Crystal  Space group  Theory  r2SCAN+U full-QHA orientation-averaged linear expansion coefficient αL(300 K) [ppm/K]  Degree of cancellation of the positive thermal expansivity contribution by negative-γ phonon modes at room temperature (Hubbard-corrected r2SCAN) [%]
CaV2(AsO4)2F2  C2  r2SCAN+U  5.4  11
Ba4Cu2O7  #14  r2SCAN+U  14.1  0.00
Cu3MgV4O14  #1  r2SCAN+U+rVV10  -3.0  179
double perovskite Ca2NiWO6  -  r2SCAN+U  9.6  0.00